Calculations on cuprite (Cu2O) (+3% biaxial strain in the (110) plane, other dimensions held) with DFT-r2SCAN yield a total energy per atom referenced to zero strain of 17.39 meV atom⁻¹ and a mean in-plane normal stress in the tension-positive convention of 6.838 GPa.
Calculations on MnCo2Ge (Fm-3m) (+0.8% uniaxial strain along [111]) with DFT-PBEsol yield a net magnetic moment μ of 1.25 Bohr magnetons per atom. Experimentally, unstrained MnCo2Ge (Fm-3m) has a saturation moment per atom of 1.28 μB.